Computed values

With rev-vdW-DF2//r2SCAN+rVV10, we obtain for the reaction H(g) → H(surface) on clean (2×2) adatom-reconstructed Si(111) surface, with rest atoms, after uptake of 3.9 H atoms/nm² (surface area of 1.53 nm² per cell) (remark: r2SCAN+rVV10 missed its lab check on metals) a mean reaction energy (from zero up to this coverage) of -3.19 eV.
With r2SCAN+rVV10, we obtain for the reaction O(surface) + F2(g) → 2 F(surface) + 1/2 O2(g) on bare HfO2(001) (monoclinic, rearranged, 0.9 O replaced per nm², 2 F added per O removed) (surface area of 1.05 nm² per cell) (remark: not checked against measurements; a rebuilt layer, which a real surface needn't reach) a mean reaction energy (from zero up to this coverage) of -6.26 eV.